Calculated properties

La2RhSi3 (P6/mmm), neutral Rh vacancy, 24-site supercell
functional: HSE06
DOS within ~0.4 eV of EF: 0.379 states/eV per atom

LiMn3S4F2 (P-3m1), Sn on the Mn site (next to 3 F and 3 S), 1 in every 9 substituted
functional: r2SCAN
DOS within ~0.4 eV of EF: 0.234 states/eV per atom
electron spin polarization in an energy window around EF: 66.85 %
total spin moment per cell: 32.99 μ_B
maximum local spin moment: 4.403 μ_B